BiNb2SbS4 (P-3m1) by PBE -> lattice constant a 3.387 Å, c 17.43 Å
CuAu-ordered In0.5Ga0.5Sb, point defect Si_Ga, 1 in 8 by PBEsol -> calculated energy of the lowest unoccupied state relative to the highest occupied state 0.000 eV